## TiZrTe4 [#10], Bi at the Zr position (Bi_Zr), 1 in 4
optB88-vdW results
remark: doubtful: it includes the strain energy of another functional's geometry
substitution energy: 2.77 eV

## pyrite-type PbO2, Bi at the Pb position (Bi_Pb), 1 in 16
GAM results
remark: doubtful
substitution energy: -1.08 eV

## L12 Cu3Au, Pb at the Au position (Pb_Au), 1 in 8
PET-OMat-S (machine-learned potential) results
substitution energy: 1.32 eV

## Cd2RuC6N6 [#162], Se at the N position (Se_N), 1 in 18
PBEsol results
substitution energy: 3.30 eV

## Cu2CdGeSSe3 [P1], Hg substituting for Cd, 1 in 5
r2SCAN+SOC results
remark: doubtful: it includes the strain energy of another functional's geometry
substitution energy: 0.94 eV

## Au7Ni [#225], Ag at the Au position (Ag_Au) (next to 10 Au and 2 Ni), 1 in 28
HSE06 results
substitution energy: -0.09 eV

## monoclinic BiBaO3 [#12], Ag at the Bi position (Ag_Bi) (site 1 of 2), 1 in 6
PBEsol results
substitution energy: 2.74 eV

## IrV2Ti [#216], Nb at the vanadium position (Nb_V) (next to 4 Ti and 4 V), 1 in 16
r2SCAN results
substitution energy: 0.24 eV

## FeBe4Si [#216], Ru at the Fe position (Ru_Fe), 1 in 8
HSE06 results
substitution energy: -2.42 eV

## L12 Co3Ta, Ag at the Co position (Ag_Co), 1 in 24
r2SCAN results
substitution energy: 1.72 eV

## Rh9La3P2 [#164], S at the P position (S_P), 1 in 4
HSE06 results
substitution energy: 0.89 eV

## InSbTe2 [#123], Pb at the Sb position (Pb_Sb), 1 in 8
r2SCAN results
substitution energy: -0.61 eV

## Cu3AsSe4 [#215], Sb at the As position (Sb_As), 1 in 8
PBEsol results
substitution energy: -0.24 eV

## MgPt4Zn3 [I4/mmm], Cd substituting for Zn (next to 4 Mg and 8 Pt), 1 in 15
PBEsol results
substitution energy: 0.56 eV

## In2PAs [#31], Zn at the In position (Zn_In) (next to 4 As), 1 in 16
PET-OMat-S (machine-learned potential) results
substitution energy: 0.33 eV

## L12 Cu3Pd [#221], Sn at the Pd position (Sn_Pd), 1 in 8
MS-B86bl results
remark: doubtful: it includes the strain energy of another functional's geometry
substitution energy: -0.10 eV

## RhSrBaO3 [#12], N at the O position (N_O) (site 2 of 3), 1 in 18
WC results
remark: doubtful: it includes the strain energy of another functional's geometry
substitution energy: 3.92 eV

## Pt2IrBa6 [#148], Cu at the Ir position (Cu_Ir), 1 in 4
HSE06 results
substitution energy: 0.23 eV

## ZnCd2MgO4 [#8], Al at the Mg position (Al_Mg) (site 1 of 2), 1 in 4
PBEsol results
remark: doubtful: it relaxed to a cell whose proportions differ from the given one's by over 8%
substitution energy: -1.18 eV

## Sn4CoSc [#69], Rh at the Co position (Rh_Co), 1 in 4
r2SCAN results
substitution energy: -1.46 eV

## PdTa [#129], Be at the Pd position (Be_Pd), 1 in 16
HSE06 results
substitution energy: 1.33 eV

## AuNiTe4 [#10], As at the Au position (As_Au), 1 in 4
r2SCAN+rVV10+SOC results
remark: doubtful: it includes the strain energy of another functional's geometry
substitution energy: 0.30 eV

## NaCl-type SnTe, Nb at the Sn position (Nb_Sn), 1 in 16
HSE06 results
remark: doubtful: it includes the strain energy of another functional's geometry
substitution energy: 0.80 eV

## AlGa2N3 [#6], Mg at the Al position (Mg_Al) (site 2 of 2), 1 in 8
MACE-MPA-0 (machine-learned potential) results
substitution energy: 1.76 eV